Simulation summary

single Rh atom on freestanding graphene with a H-terminated four-atom hole (one C and its three neighbours), one H on each of 6 rim atoms; r²SCAN+rVV10 (remark: not checked against measurements; leaving the opening costs more); energy barrier for passing through the monolayer from the landing site: 0.40 eV
single Cu adatom on suspended graphene containing a H-passivated divacancy, one H on each of its 4 edge atoms; r²SCAN+rVV10 (remark: not checked against measurements); energy barrier for passing through the monolayer from the landing site: 0.74 eV
In adatom on a free-standing 1T-HfS2 monolayer with a nearest-neighbour S divacancy across the layer, one vacancy in the top and one in the bottom face; r²SCAN+rVV10 (remark: not checked against measurements; assumes that the spin changes freely); energy barrier for passing through the monolayer from the landing site: 1.54 eV
individual Cr atom on a free-standing 1H-MoTe2 membrane with a single-atom Mo vacancy; RPBE on r²SCAN+rVV10 geometries (remark: not checked against measurements; a trap on the path costs more to leave; leaving the opening costs more); energy barrier for passing through the monolayer from the landing site: 0.11 eV
isolated Sb atom on a suspended pristine 1T-PtS2 monolayer; HSE06+rVV10 on r²SCAN+rVV10 geometries (remark: not checked against measurements); energy barrier for passing through the monolayer from the landing site: 3.06 eV
single iron adatom on suspended monolayer GaSe without defects; rev-vdW-DF2 on r²SCAN+rVV10 geometries (remark: not checked against measurements; a trap on the path costs more to leave); energy barrier for passing through the monolayer from the landing site: 0.10 eV
one molybdenum atom on an unsupported 1H-phase TaS2 monolayer with one sulfur vacancy on the upper side; rev-vdW-DF2 (remark: not checked against measurements; a trap on the path costs more to leave; from below, a trap on the path costs more to leave); through-layer migration barrier for an atom landing on the upper face, relative to its landing site: 2.01 eV; penetration barrier from below, relative to the landing site: 1.83 eV
one Y atom on free-standing pristine monolayer GaS; rev-vdW-DF2 on r²SCAN+rVV10 geometries (remark: not checked against measurements; a trap on the path costs more to leave; assumes that the spin changes freely); energy barrier for passing through the monolayer from the landing site: 0.47 eV
lone gold atom on a free-standing one-layer 1H-MoS2 membrane with a top-side S vacancy dimer; r²SCAN+rVV10 (remark: not checked against measurements); through-layer migration barrier for an atom landing on the upper face, relative to its landing site: 5.07 eV; penetration barrier from below, relative to the landing site: 2.95 eV
Al adatom on a free-standing 1T-PtSe2 monolayer with a nearest-neighbour Se divacancy across the layer, one vacancy in the top and one in the bottom face; r²SCAN+rVV10 (remark: not checked against measurements; leaving the opening costs more); energy barrier for passing through the monolayer from the landing site: 0.88 eV
Al adatom on suspended graphene with a double vacancy in which 4 of the edge carbons are substituted by O; r²SCAN+rVV10 (remark: not checked against measurements; a trap on the path costs more to leave); energy barrier for passing through the monolayer from the landing site: 1.11 eV
one Bi atom on free-standing monolayer h-BN with a 21.8° tilt boundary of pentagons and heptagons, with N-N bonds; rev-vdW-DF2 on r²SCAN+rVV10 geometries (remark: not checked against measurements; assumes that the spin changes freely); through-layer migration barrier for an atom landing on the upper face, relative to its landing site: 4.79 eV; penetration barrier from below, relative to the landing site: 5.18 eV
one vanadium atom on an unsupported 1H-phase MoSe2 monolayer with one selenium vacancy on the upper side; RPBE on r²SCAN+rVV10 geometries (remark: not checked against measurements; from below, a trap on the path costs more to leave); through-layer migration barrier for an atom landing on the upper face, relative to its landing site: 2.49 eV; penetration barrier from below, relative to the landing site: 0.55 eV
single Mo atom on free-standing graphene with a six-atom vacancy (one ring removed) whose 6 edge atoms are each terminated by one F; r²SCAN+rVV10 (remark: not checked against measurements; a trap on the path costs more to leave; the highest hop lies on one face, not in the crossing); energy barrier for passing through the monolayer from the landing site: 0.96 eV
one Al atom on free-standing monolayer 1H-MoSe2 with one Se vacancy in the upper face; HSE06+rVV10 on r²SCAN+rVV10 geometries (remark: not checked against measurements; assumes that the spin changes freely); through-layer migration barrier for an atom landing on the upper face, relative to its landing site: 2.80 eV; penetration barrier from below, relative to the landing site: 1.66 eV
one V atom on free-standing monolayer 1T-HfS2 with one S vacancy in the upper face; HSE06+rVV10 on r²SCAN+rVV10 geometries (remark: not checked against measurements; assumes that the spin changes freely); through-layer migration barrier for an atom landing on the upper face, relative to its landing site: 2.19 eV; penetration barrier from below, relative to the landing site: 2.22 eV
one Nb atom on free-standing graphene with a six-atom hole (one ring) whose 6 rim atoms each carry one H; RPBE on r²SCAN+rVV10 geometries (remark: not checked against measurements; the highest hop lies on one face, not in the crossing; assumes that the spin changes freely); energy barrier for passing through the monolayer from the landing site: 1.04 eV
one Mn atom on free-standing pristine hexagonal bilayer SiO2; HSE06+rVV10 on r²SCAN+rVV10 geometries (remark: not checked against measurements); energy barrier for passing through the monolayer from the landing site: 1.20 eV
one K atom on free-standing monolayer 1T-HfSe2 with two Se vacancies, one in each face and as close as they can be; RPBE on r²SCAN+rVV10 geometries (remark: not checked against measurements; the empty opening is metastable); energy barrier for passing through the monolayer from the landing site: 2.38 eV
individual Sn atom on a free-standing 1H-WSe2 monolayer in which O occupies one Se site of the upper Se plane; RPBE on r²SCAN+rVV10 geometries (remark: not checked against measurements; assumes that the spin changes freely); through-layer migration barrier for an atom landing on the upper face, relative to its landing site: 5.23 eV; penetration barrier from below, relative to the landing site: 5.26 eV
lone W atom on free-standing graphene with a 4-vacancy cluster comprising one C site and its three adjacent sites; r²SCAN+rVV10 (remark: not checked against measurements; the atom falls into the opening, which then holds it; a hop in from further out wasn't calculated; leaving the opening costs more); energy barrier for passing through the monolayer from the landing site: 0.00 eV
one copper atom on an unsupported 1H-phase WS2 monolayer with one sulfur vacancy on the upper side; RPBE on r²SCAN+rVV10 geometries (remark: not checked against measurements); through-layer migration barrier for an atom landing on the upper face, relative to its landing site: 5.84 eV; penetration barrier from below, relative to the landing site: 4.61 eV
one indium atom on an unsupported 1H-phase MoS2 monolayer with one sulfur vacancy on the upper side; r²SCAN+rVV10 (remark: not checked against measurements); through-layer migration barrier for an atom landing on the upper face, relative to its landing site: 6.69 eV; penetration barrier from below, relative to the landing site: 6.24 eV
one tin atom on an unsupported 1H-MoTe2 monolayer with a pair of tellurium vacancies stacked directly above one another in the two faces; rev-vdW-DF2 on r²SCAN+rVV10 geometries (remark: not checked against measurements; leaving the opening costs more); energy barrier for passing through the monolayer from the landing site: 0.62 eV